DFT results

With r2SCAN with HSE06 band edges, we obtain for a N(O) center in trigonal GaGeO3 (space group No. 162) an acceptor ionization energy (−/0) of 2.07 eV and an E_CBM - E(−/0) of 1.86 eV.

Calculations on a N(O) center in perovskite InBiO3 (space group No. 33) (4a site at (0.05, 0.61, 0.46)) with hybrid DFT (HSE06) yield an E(0/+) - E_VBM of 0.73 eV, a donor ionization energy (0/+) of 3.45 eV, an acceptor ionization energy (−/0) of 1.01 eV and an E_CBM - E(−/0) of 3.17 eV.

Calculations on Ge on As's site in CdAs2 (space group I4122) with r2SCAN+rVV10 with HSE06 band edges yield an acceptor ionization energy (−/0) of 0.08 eV and an E_CBM - E(−/0) of 0.85 eV.

Calculations on As vacancy in BaZn2(AsO4)2 (space group P21/c) with hybrid DFT (HSE06) yield an E(3−/−) - E_VBM of 3.81 eV and an E_CBM - E(3−/−) of 1.38 eV.

With r2SCAN+rVV10 with HSE06 band edges, we obtain for a Mg(In) center in wurtzite InSb an acceptor ionization energy (−/0) of 0.03 eV and an E_CBM - E(−/0) of 0.34 eV. In the lab, InSb (F-43m) shows a defect level above the valence band of 0.0099 eV (for Mg, acceptor).

Calculations on an In(Cd) center in orthorhombic ordered Hg0.5Cd0.5Te (space group No. 31) with hybrid DFT (HSE06) yield an E(0/+) - E_VBM of 0.72 eV and a donor ionization energy (0/+) of 0.00 eV.

With r2SCAN+rVV10 with HSE06 band edges, we obtain for a Br(Se) center in monoclinic As2Se3 (space group No. 12) (lattice site 4i, frac. coords [0.47, 0, 0.71]) an E(−/+) - E_VBM of 0.79 eV and an E_CBM - E(−/+) of 0.27 eV.

Calculations on a Mg(La) center in monoclinic La4N2Se3 (space group No. 15) (crystallographic site 8f, atomic coordinates (0.16, 0.42, 0.57)) with r2SCAN+rVV10 with HSE06 band edges yield an E(2+/3+) - E_VBM of 0.61 eV and an E_CBM - E(2+/3+) of 1.78 eV.

Calculations on a Li(Zn) center in orthorhombic ZnCaBaP2 (space group No. 36) with DD-RSH-CAM yield an acceptor ionization energy (−/0) of 0.03 eV and an E_CBM - E(−/0) of 1.24 eV.

With r2SCAN with HSE06 band edges, we obtain for a V(O) center in monoclinic Al4SiO8 (space group No. 12) (lattice site 4i, frac. coords [0.36, 0, 0.54]) (remark: further charges may be stable) an E(0/2+) - E_VBM of 3.63 eV and an E_CBM - E(0/2+) of 3.00 eV.

Calculations on Sc vacancy in zircon-type ScAsO4 (space group I41/amd) with r2SCAN with HSE06 band edges (remark: further charges may be stable) yield an E(−/+) - E_VBM of 1.34 eV, an E_CBM - E(−/+) of 4.66 eV, an E(3−/2−) - E_VBM of 2.01 eV and an E_CBM - E(3−/2−) of 3.99 eV.

Calculations on Al on Ge's site in orthorhombic GeS (space group Pnma) with r2SCAN+rVV10 with HSE06 band edges yield an E(0/+) - E_VBM of 0.79 eV, a donor ionization energy (0/+) of 0.90 eV, an acceptor ionization energy (−/0) of 0.96 eV and an E_CBM - E(−/0) of 0.73 eV.

Calculations on a C(N) center in wurtzite AlN (space group No. 186) with DFT (r2SCAN) yield an E(0/+) - E_VBM of 0.24 eV and an acceptor ionization energy (−/0) of 1.22 eV.

Calculations on a V(O) center in alpha-AlAsO4 (Wyckoff 6c, x = 0.11, y = 0.7, z = 0.28) with DD-RSH-CAM (remark: further charges may be stable) yield an E(0/2+) - E_VBM of 4.17 eV and an E_CBM - E(0/2+) of 5.11 eV.

Calculations on a V(O) center in triclinic Y2MoO12Se3 (space group No. 2) (lattice site 2i, frac. coords [0.04, 0.19, 0.39]) with hybrid DFT (HSE06) (remark: further charges may be stable) yield an E(+/2+) - E_VBM of 1.85 eV, an E_CBM - E(+/2+) of 2.34 eV, an E(0/+) - E_VBM of 2.16 eV and a donor ionization energy (0/+) of 2.03 eV.

Calculations on interstitial H in SrMgP3O2N5 (space group P21/c) with r2SCAN with HSE06 band edges yield an E(−/+) - E_VBM of 3.14 eV and an E_CBM - E(−/+) of 2.48 eV.